{"formula": "tungsten carbide (WC)", "sg": "P-6m2, no. 187", "case": "random distribution of carbon vacancies, 2.9 per 100 lattice sites, or 6% of the C sites, atoms at rest, averaged over directions", "xc": "r2SCAN + Kubo-Greenwood on PBEsol geometries", "remark": "not checked against measurements; over 15% unsure, as the sampled cells differ; the extrapolation to zero broadening is over 20% unsure", "residual resistivity [μΩ cm]": 54.6, "residual resistivity per defect concentration [μΩ cm per % of sites]": 19}
{"formula": "Mo2N", "sg": "I41/amd", "case": "randomly placed H atoms on N sites, 6.2 per 100 lattice sites, or 19% of the N sites, atoms at rest, averaged over directions", "xc": "PBEsol + Kubo-Greenwood", "remark": "not checked against measurements; the perfect host distorts too; even the perfect host changes shape in PBEsol, so it may not keep this structure", "residual resistivity [μΩ cm]": 55.9, "residual resistivity per defect concentration [μΩ cm per % of sites]": 8.9}
{"formula": "Co", "sg": "P63/mmc", "case": "randomly placed interstitial H atoms, 12.0 per 100 lattice sites, begun with parallel moments, atoms at rest, averaged over directions, two spin channels in parallel", "xc": "PBEsol + Kubo-Greenwood", "remark": "not checked against measurements; the extrapolation to zero broadening is over 20% unsure; spin mixing could raise it; functionals differ widely on it", "residual resistivity [μΩ cm]": 9.4, "residual resistivity per defect concentration [μΩ cm per % of sites]": 0.78}
{"formula": "titanium disilicide (TiSi2)", "sg": "Fddd, no. 70", "case": "random distribution of titanium vacancies, 11.9 per 100 lattice sites, or 36% of the Ti sites, atoms at rest, averaged over directions", "xc": "LDA + Kubo-Greenwood on PBEsol geometries", "remark": "not checked against measurements", "residual resistivity [μΩ cm]": 130, "residual resistivity per defect concentration [μΩ cm per % of sites]": 11}
{"formula": "dinickel silicide (Ni2Si)", "sg": "Pnma, no. 62", "case": "nickel atoms randomly occupying silicon lattice sites, 6.2 per 100 lattice sites, or 19% of the Si sites, atoms at rest, averaged over directions", "xc": "LDA + Kubo-Greenwood on PBEsol geometries", "remark": "not checked against measurements", "residual resistivity [μΩ cm]": 78.0, "residual resistivity per defect concentration [μΩ cm per % of sites]": 12}
{"formula": "Rh2Si", "sg": "Pnma, no. 62", "case": "random distribution of rhodium vacancies, 6.2 per 100 lattice sites, or 9% of the Rh sites, atoms at rest, averaged over directions", "xc": "PBEsol + Kubo-Greenwood", "remark": "not checked against measurements; may be somewhat high, as the method gives the perfect crystal a resistivity too; the perfect host distorts too", "residual resistivity [μΩ cm]": 119, "residual resistivity per defect concentration [μΩ cm per % of sites]": 19}
{"formula": "tungsten disilicide (WSi2)", "sg": "I4/mmm, no. 139", "case": "silicon atoms randomly occupying tungsten lattice sites, 5.8 per 100 lattice sites, or 17% of the W sites, atoms at rest, averaged over directions", "xc": "LDA + Kubo-Greenwood on PBEsol geometries", "remark": "not checked against measurements; the host has few or slow carriers, so it may be off severalfold", "residual resistivity [μΩ cm]": 272, "residual resistivity per defect concentration [μΩ cm per % of sites]": 47}
{"formula": "tantalum carbide (TaC)", "sg": "Fm-3m, no. 225", "case": "aluminum atoms randomly occupying tantalum lattice sites, 2.9 per 100 lattice sites, or 6% of the Ta sites, atoms at rest, averaged over directions", "xc": "r2SCAN + Kubo-Greenwood on PBEsol geometries", "remark": "not checked against measurements; over 15% unsure, as the sampled cells differ", "residual resistivity [μΩ cm]": 12.0, "residual resistivity per defect concentration [μΩ cm per % of sites]": 4.2}
{"formula": "ditantalum nitride (Ta2N)", "sg": "P-3m1, no. 164", "case": "molybdenum atoms randomly occupying tantalum lattice sites, 12.1 per 100 lattice sites, or 18% of the Ta sites, atoms at rest, averaged over directions", "xc": "r2SCAN + Kubo-Greenwood on PBEsol geometries", "remark": "not checked against measurements; a cell changed shape, which a film might not allow", "residual resistivity [μΩ cm]": 45.6, "residual resistivity per defect concentration [μΩ cm per % of sites]": 3.8}
{"formula": "purple plague (AuAl2)", "sg": "Fm-3m, no. 225", "case": "aluminum atoms randomly occupying gold lattice sites, 5.8 per 100 lattice sites, or 17% of the Au sites, atoms at rest, averaged over directions", "xc": "PBEsol + Kubo-Greenwood", "remark": "not checked against measurements; spin-orbit coupling, which is left out, would probably raise it", "residual resistivity [μΩ cm]": 14.6, "residual resistivity per defect concentration [μΩ cm per % of sites]": 2.5}
{"formula": "ruthenium aluminide (RuAl)", "sg": "Pm-3m, no. 221", "case": "chlorine atoms randomly occupying ruthenium lattice sites, 11.8 per 100 lattice sites, or 24% of the Ru sites, atoms at rest, averaged over directions", "xc": "r2SCAN + Kubo-Greenwood on PBEsol geometries", "remark": "not checked against measurements; the true value may be far higher, owing to localization; the lattice partly rebuilt itself on relaxing", "residual resistivity [μΩ cm]": 322, "residual resistivity per defect concentration [μΩ cm per % of sites]": 27}
{"formula": "RhAl", "sg": "Pm-3m", "case": "randomly placed interstitial H atoms, 11.8 per 100 lattice sites, atoms at rest, averaged over directions", "xc": "LDA + Kubo-Greenwood on PBEsol geometries", "remark": "not checked against measurements", "residual resistivity [μΩ cm]": 45.4, "residual resistivity per defect concentration [μΩ cm per % of sites]": 3.8}
{"formula": "amorphous Ru35Si65", "case": "melt-quenched, atoms at rest", "xc": "PBEsol + Kubo-Greenwood", "remark": "the same calculation in r2SCAN missed its lab check on glasses; the true value may be far higher, owing to localization; such Si-rich glasses come out far too low; a learned potential made the glass", "residual resistivity [μΩ cm]": 615}
{"formula": "vanadium disilicide (VSi2)", "sg": "P6_222, no. 180", "case": "disorder due to antisite defects, long-range order parameter 0.50, where 1 is ordered and 0 random, atoms at rest, averaged over directions", "xc": "r2SCAN + Kubo-Greenwood on PBEsol geometries", "remark": "not checked against measurements; the host has few or slow carriers, so it may be off severalfold; the lattice partly rebuilt itself on relaxing; a cell changed shape, which a film might not allow", "residual resistivity [μΩ cm]": 206}
{"formula": "hafnium nitride (HfN)", "sg": "Fm-3m, no. 225", "case": "boron atoms randomly occupying nitrogen lattice sites, 12.0 per 100 lattice sites, or 24% of the N sites, atoms at rest, averaged over directions", "xc": "LDA + Kubo-Greenwood on PBEsol geometries", "remark": "not checked against measurements", "residual resistivity [μΩ cm]": 28.8, "residual resistivity per defect concentration [μΩ cm per % of sites]": 2.4}
{"formula": "Ti", "sg": "P63/mmc", "case": "randomly placed interstitial N atoms, 12.0 per 100 lattice sites, atoms at rest, averaged over directions", "xc": "LDA + Kubo-Greenwood on PBEsol geometries", "remark": "not checked against measurements", "residual resistivity [μΩ cm]": 111, "residual resistivity per defect concentration [μΩ cm per % of sites]": 9.3}
{"formula": "TiAl", "sg": "P4/mmm", "case": "antisite disorder, long-range order parameter 0.00, where 1 is ordered and 0 random, atoms at rest, averaged over directions", "xc": "r2SCAN + Kubo-Greenwood on PBEsol geometries", "remark": "not checked against measurements", "residual resistivity [μΩ cm]": 162}
{"formula": "structurally amorphous Ta36Si54N10", "case": "melt-quenched, atoms at rest", "xc": "PBEsol + Kubo-Greenwood", "remark": "the same calculation in r2SCAN missed its lab check on glasses; such Si-rich glasses come out far too low; a learned potential made the glass", "residual resistivity [μΩ cm]": 182}
{"formula": "nickel monosilicide (NiSi)", "sg": "Pnma, no. 62", "case": "carbon atoms randomly occupying silicon lattice sites, 6.2 per 100 lattice sites, or 12% of the Si sites, atoms at rest, averaged over directions", "xc": "r2SCAN + Kubo-Greenwood on PBEsol geometries", "remark": "not checked against measurements; over 15% unsure, as the sampled cells differ", "residual resistivity [μΩ cm]": 57.0, "residual resistivity per defect concentration [μΩ cm per % of sites]": 9.1}
{"formula": "ditantalum silicide (Ta2Si)", "sg": "I4/mcm, no. 140", "case": "random distribution of tantalum vacancies, 6.2 per 100 lattice sites, or 9% of the Ta sites, atoms at rest, averaged over directions", "xc": "r2SCAN + Kubo-Greenwood on PBEsol geometries", "remark": "not checked against measurements; spin-orbit coupling, which is left out, would probably raise it", "residual resistivity [μΩ cm]": 134, "residual resistivity per defect concentration [μΩ cm per % of sites]": 22}
{"formula": "AlMo3", "sg": "Pm-3n, no. 223", "case": "random distribution of aluminum vacancies, 12.0 per 100 lattice sites, or 48% of the Al sites, atoms at rest, averaged over directions", "xc": "PBEsol + Kubo-Greenwood", "remark": "not checked against measurements", "residual resistivity [μΩ cm]": 89.3, "residual resistivity per defect concentration [μΩ cm per % of sites]": 7.5}
{"formula": "LuAl2", "sg": "Fd-3m, no. 227", "case": "random distribution of aluminum vacancies, 5.9 per 100 lattice sites, or 9% of the Al sites, atoms at rest, averaged over directions", "xc": "PBEsol + Kubo-Greenwood", "remark": "not checked against measurements", "residual resistivity [μΩ cm]": 82.8, "residual resistivity per defect concentration [μΩ cm per % of sites]": 14}
{"formula": "AlPd", "sg": "P2_13, no. 198", "case": "disorder due to antisite defects, long-range order parameter 0.00, where 1 is ordered and 0 random, atoms at rest, averaged over directions", "xc": "LDA + Kubo-Greenwood on PBEsol geometries", "remark": "not checked against measurements; the lattice partly rebuilt itself on relaxing; a cell changed shape, which a film might not allow", "residual resistivity [μΩ cm]": 114}
{"formula": "pentatitanium trisilicide (Ti5Si3)", "sg": "P6_3/mcm, no. 193", "case": "random distribution of titanium vacancies, 6.2 per 100 lattice sites, or 10% of the Ti sites, atoms at rest, averaged over directions", "xc": "r2SCAN + Kubo-Greenwood on PBEsol geometries", "remark": "not checked against measurements; the host has few or slow carriers, so it may be off severalfold", "residual resistivity [μΩ cm]": 256, "residual resistivity per defect concentration [μΩ cm per % of sites]": 41}